Computed values

Formula  Space group  Case  Theory  Remark  Result
surface reaction CH2C_ads → CHC_ads + H_ads on CoSi2(110), Co/Si termination  -  -  RPBE//rev-vdW-DF2  not checked against measurements  reaction energy with each species adsorbed separately 0.53 eV
(10-14) surface of CoCl2 with one extra CoCl2 unit  -  reaction Co* + 2 Cl* + 2 pyridine(g) → CoCl2(py)2(g) (py = pyridine) at the added Co atom (originally bonded to 4 Cl), 1.49 nm² cell  rev-vdW-DF2//r²SCAN+rVV10  not checked against measurements  overall reaction energy per atom removed -1.19 eV
SiH3SiH2 adsorbed on Si-terminated tetragonal MoSi2(112) precovered with 16.9 Si per nm²  -  1.24 nm² cell  optB88-vdW//rev-vdW-DF2  the same calculation in rev-vdW-DF2 missed its lab check on clean surfaces; the surface itself rearranges; the layer rearranges into a lower form than its reference; the layer has a lower arrangement that the search missed  formation energy relative to SiH4(g) and H2(g) -0.99 eV; coverage-induced change in adsorption energy from the clean surface (positive if weaker) -0.05 eV
thermal-mode ALD of NbSi2, step 1 NbBr5, step 2 SiH3N(CH3)2, on the Si-terminated NbSi2(10-12) growth surface  -  doses: 10 Pa for 2 s then 100 Pa for 10 s, with 5 s purges  a mean-field microkinetic model on optB88-vdW//rev-vdW-DF2 (worse than guessing on published processes)  this model missed its lab check; some by-products' volatility is assumed; saturation is unsure, as dense layers rebuild the surface; etching, with solid C favoured; that may be false, as this functional puts deposition too far uphill; the amount may depend on the film's assumed reach  net Nb gain per ALD cycle at a substrate temperature of 300 °C -5.0 atoms/nm²; net Si gain per ALD cycle at a substrate temperature of 300 °C -10 atoms/nm²; net Nb gain per ALD cycle at a substrate temperature of 400 °C -5.0 atoms/nm²; net Si gain per ALD cycle at a substrate temperature of 400 °C -10 atoms/nm²
gas-phase dissociative ionization e⁻ + 2-C4F8 → CF3CFCFCF2⁺ + F + 2 e⁻  -  parent molecule: (E)-octafluoro-2-butene  PBE0-D3(BJ)//ωB97X-D3(BJ)  -  thermochemical reaction threshold ΔE(0 K) 13.05 eV
amorphous Ga-Zn-O with Ga:Zn = 1:2  -  Ga atom (with a share of the trapped electrons; neighbours O at 1.91, 1.98, 2.05 and 2.27 Å; nearest metal Ga at 2.56 Å; 1.57 Å from the defect) at an O vacancy (charge 0; the missing O was bonded to 2 Ga and 1 Zn; nearest metals Ga at 1.6 Å, Ga at 1.6 Å, Zn at 2.9 Å, Zn at 3.4 Å and Zn at 3.4 Å)  HSE06 ΔSCF on r²SCAN geometries  not checked against measurements; a learned potential made the glass; includes a lasting rearrangement of the glass  ΔBE(Ga 2p) relative to the Ga mean in the defect-free film 0.05 eV
a-InGaZnO (In:Ga:Zn = 3:1:2)  -  O atom (bonded to 3 In and 1 Zn; 2.74 Å from the defect) at an O vacancy (charge 0; the missing O was bonded to 3 In; nearest metals In at 1.3 Å, In at 1.9 Å, In at 2.6 Å, In at 3.6 Å and Zn at 3.8 Å)  DFT-r2SCAN  such values missed their lab check; a learned potential made the glass  NQCC C_Q for ¹⁷O -1.31 MHz; asymmetry parameter η of the electric field gradient tensor 0.59
the reaction Ru(C2H5)Cp(CO)2* → Ru(C2H4)Cp(CO)2* + H* on Ru(0001) precovered with 7.5 NH per nm²  -  1.59 nm² cell  r²SCAN+rVV10//rev-vdW-DF2  the same calculation in rev-vdW-DF2 missed its lab check on clean surfaces' barriers  E_TS − E_IS, with the adsorbed reactant as initial state 1.00 eV; E_TS relative to the gas-phase reactant -1.43 eV; transition-state energy relative to that on the clean surface, both referenced to the gas phase 1.17 eV
polar orthorhombic (Pca21) ZrO2 with Y on 6.25% of the cation sites and Ta on 6.25% of the cation sites  -  (001) film at +2% biaxial strain, one quasi-random Zr28Y2Ta2O64 cell, uniform polarization reversal with the polar and spacer layers swapping roles  DFT-PBEsol  the same calculation in r2SCAN+rVV10 missed its lab check; real films switch at far lower fields  intrinsic coercive field from the maximum slope of the switching path, forward 22.7 MV/cm; intrinsic coercive field for backward switching, from the steepest slope of the energy path 30.8 MV/cm
loss of fluorine from Al(N(CH3)2)3F* to form Al(N(CH3)2)3* and F* on aluminum-terminated Al3Ti(110)  -  -  r²SCAN+rVV10//rev-vdW-DF2  this method puts whole depositions too far uphill  reaction energy with each species adsorbed separately -0.01 eV
acid hydrolysis of the Si–N bond in the silicon nitride cluster model Si(NHSiH3)F2-NHSiH3 by H3O⁺ in aqueous solution  -  3 further explicit waters, etchant at 1 mol/L, associative path  ωB97M-V/SMD//B3LYP-D4  this method missed its lab check; in ωB97M-V/SMD it lies below a neighboring minimum, so is no barrier from that side  Gibbs free energy change from the isolated reactants to the second transition state (hydrogen transfer) at 25 °C 19.7 kJ/mol
m-HfO2  -  N-on-O substitution neighboring a N-on-O substitution, charge +2, spin 1, on the O site with 3 Hf at a mean 2.08 Å and the O site with 3 Hf at a mean 2.08 Å, about C1 symmetry  DFT-HSE06  such values missed their lab check; not corrected for spin contamination; values under 150 MHz may be the supercell's  electron spin dipole-dipole part of the fine-structure parameter D 18472 MHz; unsigned ZFS E value (electron spin dipolar term only) 83 MHz
β-Ga2O3  C2/m  O vacancy defect neighboring interstitial H, on the O site with 3 Ga neighbours at a mean 1.91 Å, net spin 0 μB at charge +3 and 1 μB at charge +2, in a metastable form at charge +3  DFT-HSE06  it has rearranged away from the named sites; one charge is never the lowest (negative U); the pair isn't bound at some charges  E(3+/2+) - E_VBM 2.29 eV; E_CBM - E(3+/2+) 1.92 eV
β-Si3N4(0001) with 6.0 surface NH2 and 6.0 surface NH species per square nanometre  -  reaction N-SiH2(NEt2)* + H → N-SiH2(NEtCHMe)* + H2 (hydrogen abstraction by a radical; following N-H* + SiH2(NEt2)2 → N-SiH2(NEt2)* + HNEt2; the grafted Si is bonded to one NH of the surface), 1.50 nm² cell  ωB97M-V//r²SCAN+rVV10  not checked against measurements; no saddle was found  effective energy barrier including the desorption step (largest climb from any state to any later state) 0.20 eV
reaction Pt(MeCp)(CH3)3* + H* → Pt(CH3)3* + MeCpH* on Si-terminated PtSi(011) (axes b < a < c)  -  MeCpH: 1-methylcyclopentadiene  harmonic transition-state theory on r²SCAN+rVV10//rev-vdW-DF2  the same calculation in rev-vdW-DF2 missed its lab check on barriers; the saddle is only one stage's, and another may be higher; a much lower path may exist; DFT didn't follow the whole path  lg(k_f/s⁻¹) at 200 °C, site-normalised, unit coverages -4.1; lg(k_f/s⁻¹) at 300 °C, site-normalised, unit coverages -1.3; lg(k_f/s⁻¹) at 400 °C, site-normalised, unit coverages 0.6; log10 k_b (s⁻¹ per site, unit coverages) at 300 °C -20.3
Mo atom dissolved interstitially in amorphous Ta2O5  -  charge +6, Fermi level at mid-gap, mean over cells' lowest sites  r²SCAN+rVV10 on r²SCAN geometries  not checked against measurements; a learned potential made the glass  solution energy with bulk molybdenum as the reference state -1.82 eV; solution energy relative to a free Mo atom -7.80 eV
gas-phase dissociation ZnMe2(PMe3) → ZnMe(PMe3) + CH3  -  -  ωB97M-V//ωB97X-D3(BJ)  not checked against measurements  bond dissociation energy at 0 K 3.16 eV
NbRh3  Pm-3m  -  r²SCAN + Boltzmann transport  this method missed its lab check  phonon-limited electron mean free path at 295 K, calculated as ρλ divided by the phonon-limited resistivity 11.2 nm; current-weighted average mean free path of electrons at 295 K 13.3 nm
Ni2Al3  P-3m1  anti-site disordering, long-range order parameter 0.00, where 1 is ordered and 0 random  LDA on PBEsol geometries  the lattice partly rebuilt itself on relaxing; a cell changed shape, which a film might not allow  density of states at the Fermi level 0.38 states/(eV atom); energy per atom relative to the perfect crystal 0.254 eV/atom
gas-phase dissociative ionization e⁻ + SiH3(hfac) → SiH2(hfac) + H⁺ + 2 e⁻  -  hfac: hexafluoroacetylacetonato  r²SCAN-D4//ωB97X-D3(BJ)  not checked against measurements  thermochemical reaction threshold ΔE(0 K) 15.12 eV
Ir(111), with a quarter layer of O in fcc hollows (2×2)  -  Si atom (in C6H19N3Si; bonded to 3 N, and to O of the surface) of reacted SiH(NMe2)3 (rearranged), coverage 0.98 per nm²  r²SCAN ΔSCF on r²SCAN+rVV10 geometries  not checked against measurements; other products may be lower  initial-state part of the Si 2p3/2 shift (relative to Si bonded to H and 3 N in gaseous SiH(NMe2)3, after adding the adsorbate-free surface's work function) 3.32 eV
gaseous InH3(PH3)  -  name: trihydrido(phosphine)indium  ωB97M-V//ωB97X-D3(BJ)  not checked against measurements  vertical IP 9.86 eV; adiabatic ionization energy (cation is a weakly bound complex of fragments) 7.45 eV; adiabatic EA (anion relaxes to weakly associated fragments) 0.27 eV; VDE (fragmented anion, loosely held together) 1.27 eV
gas-phase reaction CHCCHCCCHCHO → CHCCHCCCHCO + H  -  -  rev-vdW-DF2//PBE0-D3(BJ)  not checked against measurements  298 K enthalpy of reaction 310.2 kJ/mol
bare C54-TiSi2(001)  -  reaction pyridine → C5H4N* + H* (by C-H scission), 1.57 nm² cell  optB88-vdW//r²SCAN+rVV10  r2SCAN+rVV10 missed its lab check on barriers; other bonds change too; the slab has a lower form  transition-state energy relative to the adsorbed state 0.54 eV; apparent activation energy relative to the separated reactants -0.88 eV